Computed values

NiIrO4 (P2/c)
functional: HSE
computed band gap E<sub>g</sub>: 1.1 eV

Bi2ZnO4 (P42/mbc)
functional: HSE
computed band gap E<sub>g</sub>: 3.6 eV

CmCO (C2/m)
functional: HSE
computed band gap E<sub>g</sub>: 3.7 eV

ScZrCo<sub>2</sub> (Fm-3m)
functional: r²SCAN
computed band gap E<sub>g</sub>: 0.0 eV

Y<sub>3</sub>IrAg<sub>2</sub> (P-3m1)
functional: r²SCAN
computed band gap E<sub>g</sub>: 0.0 eV

Ti<sub>3</sub>VAl<sub>2</sub>N<sub>2</sub> (P3m1)
functional: r²SCAN
computed band gap E<sub>g</sub>: 0.0 eV

FeRh<sub>2</sub>Pt (I-4m2)
functional: HSE
computed band gap E<sub>g</sub>: 0.0 eV

C14H12MnN2O6 (P21/c)
functional: HSE
computed band gap E<sub>g</sub>: 2.5 eV

AlTi<sub>4</sub>Se<sub>4</sub>S<sub>4</sub> (F-43m)
functional: HSE
computed band gap E<sub>g</sub>: 1.1 eV

K<sub>6</sub>Br<sub>2</sub>Cl<sub>3</sub>F (C2/m)
functional: r2SCAN+rVV10
computed band gap E<sub>g</sub>: 5.2 eV

Ca<sub>2</sub>ZnMoO<sub>6</sub> (R3)
functional: HSE
computed band gap E<sub>g</sub>: 3.9 eV

Ba2AgZn4Al3 (P-4m2)
functional: r²SCAN
computed band gap E<sub>g</sub>: 0.0 eV